Computed values

Calculations on an O atom (bonded to 3 Ga; 3.98 Å from the defect) at an O vacancy (charge 0; the missing O was bonded to 3 Ga; nearest metals Ga at 1.5 Å, Ga at 1.7 Å, Ga at 2.0 Å, Ga at 2.8 Å and Ga at 3.1 Å) in a-Ga2O3 with DFT-r2SCAN (remark: such values missed their lab check; a learned potential made the glass) yield a quadrupole coupling C_Q of ¹⁷O of 4.57 MHz and a field-gradient asymmetry η of 0.56. With optB88-vdW//rev-vdW-DF2, we obtain for AlH(CH3)2_ads → Al(CH3)2_ads + H_ads on aluminum-terminated Al3Ti(110) (remark: the same calculation in rev-vdW-DF2 missed its lab check) an activation barrier from the adsorbed reactant of 0.39 eV and an energy of the transition state relative to the gas-phase reactant of -1.05 eV. With r²SCAN+rVV10, we obtain for the N_S defect in freestanding single-layer 2H-MoS2 at −2% biaxial strain (remark: a lower bound, as the guest's own compounds aren't counted; not checked against measurements) a formation energy when neutral (Mo-rich, with N from N2 gas) of 0.38 eV and a formation energy when neutral (S-rich, with N from N2 gas) of 1.75 eV. With ωB97X-D3(BJ), we obtain for gaseous GaMe(vinyl)⁻ (singlet, anion of: methyl(vinyl)gallium) a Hirshfeld charge on the Ga atom of -0.17 e, a Hirshfeld charge on the methyl ligand of -0.39 e and a Hirshfeld charge on the vinyl ligand of -0.44 e. With rev-vdW-DF2//r²SCAN+rVV10, we obtain for MoCl5 adsorbed on the clean α-Al2O3(0001) surface (coverage 0.73 per nm², reacted: split into MoCl4 (on Al and O) and Cl (on Al), 1 Mo-Cl bond opened) (remark: not checked against measurements; other products may be lower) a reactive adsorption energy from the gas (negative if exothermic) of -2.86 eV. Calculations on the polar Pca2₁ phase of ZrO2 with 12.5 cat.% Gd and 12.5 cat.% Nb (zero external stress, one Zr24Gd4Nb4O64 SQS supercell, one domain, index 1 for the long axis and 3 for the polar axis, pointing along P relative to fluorite) with DFT-HSE06 (remark: not checked against measurements; the polar phase is strongly distorted) yield an elastic constant C11 of 185 GPa, an elastic constant C22 of 349 GPa, an elastic constant C33 of 347 GPa, an elastic constant C23 of 119 GPa, an elastic constant C13 of 42 GPa and an elastic constant C12 of 73 GPa. Calculations on the tetragonal P42/nmc phase of Hf0.5Zr0.5O2 with Ca on 3.12% of the cation sublattice, 1.56% of O sites vacant for charge compensation and a further 1.56% vacant without compensation (no applied stress, one SQS realization with cell contents Zr16Hf15CaO62) with HSE06 on r²SCAN+rVV10 geometries (remark: the same calculation in r2SCAN+rVV10 missed its lab check) yield an energy relative to the polar Pca21 phase of 32.3 meV per formula unit. With detailed balance with unit sticking on rev-vdW-DF2, we obtain for Al(CH3CH(CH2)CH3)2(Me-amd)/RhAl(110) (Al/Rh-terminated) (Me-amd: N,N'-dimethylacetamidinate) (remark: this method missed its lab check on binding energies) a log10 of the desorption rate constant in s⁻¹ (200 °C) of 0.6, a log10 of the desorption rate constant in s⁻¹ (300 °C) of 4.3 and a log10 of the desorption rate constant in s⁻¹ (400 °C) of 6.9. With r²SCAN+rVV10, we obtain for near-interface oxygen vacancy in a-SiO2/a-InGaZnO4 (0.8 Å into the amorphous InGaZnO4 from interface 1, total charge 0, reaction: among the atoms of the O vacancy + H2, a step that breaks Ga-H, In-O, In-O, In-Si and O-H and forms Ga-H, In-O, In-O and Si-H) (remark: one path at one site in one model; a more direct path may be much lower; not checked against measurements) a forward barrier of 1.34 eV and a reverse barrier of 1.60 eV. With DFT-r2SCAN, we obtain for RuAl (CsCl prototype), Σ5 (310)[001] symmetric tilt GB, P on Ru site (Ru substitutional site, 0.5 Å off the boundary plane, 1 solute/0.84 nm²) (remark: not checked against measurements) a segregation energy from a substitutional site in bulk RuAl (negative if bound) of -0.56 eV. With ωB97M-V//r²SCAN+rVV10, we obtain for the reaction Hf* + Htfac(g) → Hf(tfac)* + H* (on O) (tfac = trifluoroacetylacetonate) at a top Hf atom (originally bonded to 5 O) on amorphous HfO2 at zero adsorbate coverage (1.19 nm² supercell) (remark: not checked against measurements; one patch of a glass that a learned potential made) a reaction energy of the ligand's uptake of -3.45 eV. With r²SCAN+rVV10, we obtain for the etch step (*O)3Si(OH) + HCl(g) → (*O)3SiCl + H2O(g) (HCl replacing OH) on amorphous SiO2 with 4.1 OH per nm² (at a site where one Si atom starts bonded to O at 1.59, O at 1.61, O at 1.64, O at 1.65 Å, 1.45 nm² cell) (remark: one patch of a glass that a learned potential made; one site of one small amorphous model; the surface is metastable, as it has a lower form) a zero-point correction to the activation barrier (from the adsorbed state) of 0.08 eV, a zero-point correction to the transition-state energy (relative to the separated reactants) of 0.13 eV, a zero-point correction to the adsorption energy before reaction of 0.06 eV and a zero-point correction to the reaction energy (from the separated reactants to the separated products) of 0.03 eV. Calculations on an O atom (bonded to 2 Ga and 1 Zn; 2.66 Å from the defect) at interstitial H (charge +1; as a hydroxyl; nearest metals Zn at 2.5 Å, Zn at 2.5 Å, In at 2.8 Å, In at 2.8 Å and Ga at 2.9 Å) in low-density a-InGaZnO4 (ρ = 5.24 g/cm³) with LAK on r²SCAN geometries (remark: such values missed their lab check; a learned potential made the glass; includes a lasting rearrangement of the glass) yield a quadrupole coupling C_Q of ¹⁷O of -6.10 MHz. Calculations on an O atom (bonded to 4 In; 3.14 Å from the defect) at an O vacancy (charge 0; the missing O was bonded to 2 In and 2 Zn; nearest metals Zn at 1.6 Å, Zn at 1.8 Å, In at 1.9 Å, In at 2.8 Å and Zn at 2.9 Å) in non-crystalline In-Zn oxide of metal composition In:Zn = 1:3 with DFT-r2SCAN (remark: such values missed their lab check; a learned potential made the glass) yield a quadrupole coupling C_Q of ¹⁷O of -1.86 MHz and a field-gradient asymmetry η of 0.78. With DFT-r2SCAN, we obtain for a single interstitial Zr atom in a-W2N (starting positions at the largest voids, after relaxation, mean over sites) (remark: not checked against measurements; a learned potential made the glass) a solution energy (against bulk Zr) of -1.74 eV. Calculations on gaseous MgH(OMe) (name: hydrido(methoxo)magnesium) with ωB97M-V//ωB97X-D3(BJ) yield a change in the cation's energy on relaxing from the neutral's geometry of -0.40 eV.